First-principles data

Calculations on Br6 Mn2 V1 (Pnnm, No. 58) with a study of an altermagnet's splitting in HSE06 (with r2SCAN+U+rVV10's k-mesh correction) (remark: from a coarse k-mesh) yield a mean AM spin splitting at the HSE06 level of 0.011 eV.
Calculations on Br6 Cu1 Se2 (P-1, No. 2) with r2SCAN+rVV10 yield a cell volume per atom of 29.2 Å³ per atom.
With r2SCAN+U, we obtain for Cu1 Fe1 Lu1 O4 (Cm, No. 8) a net spin moment of 0.00 μB/atom.
As measured, O2 Si1 (α-tridymite) has a formation enthalpy of -909.06 kJ/mol, or -3.1406 eV/atom (298 K). With r²SCAN, we obtain for O2 Si1 (C2221, No. 20) a ΔH_f of -3.01 eV atom⁻¹.
Calculations on B2 Pb1 S4 (Cc, No. 9) with PBE yield a ΔH_f of -0.46 eV atom⁻¹.
With r²SCAN, we obtain for B4 Ca1 Ir4 Y1 (F222, No. 22) a mass per unit volume of 10.70 g/cm³, a decomposition energy (negative if stable) of 1 meV atom⁻¹, a cohesive energy (E_coh) of 6.75 eV atom⁻¹ and an electronic density of states at the Fermi level N(E_F) of 0.31 per eV per atom.
Calculations on Al2 Ni9 O12 (C2/m, No. 12) with r2SCAN+U yield a computed band gap E_g of 3.61 eV.
With DD-r2SCANH with spin-orbit coupling, we obtain for Cu1 Lu1 O1 Te1 (P4/nmm, No. 129) a computed band gap E_g of 2.05 eV.
Experiment gives ZnMn2O4 (I41/amd) a Curie-Weiss temperature of -570 K. With r2SCAN+U fit to orders, we obtain for spinel ZnMn2O4 (transition: Néel) a paramagnetic Curie temperature θ_p by total-energy mapping of magnetic orders of -186 K.
Calculations on YCuTe2 (P-3m1) with r²SCAN yield a cell volume per atom of 28.2 Å³ per atom.
With r2SCAN+U, we obtain for F2 V1 (P42/mnm, No. 136) a maximum local moment m_max of 2.28 Bohr magnetons, a saturation magnetization of 0.00 T and an E(lowest non-FM order) − E(FM) of -4.2 meV per magnetic atom.
With r²SCAN, we obtain for Cs4Ge9 (I4mm) a mass per unit volume of 4.09 g/cm³, a decomposition energy (negative if stable) of -20 meV atom⁻¹ and a cohesive energy (E_coh) of 3.11 eV atom⁻¹.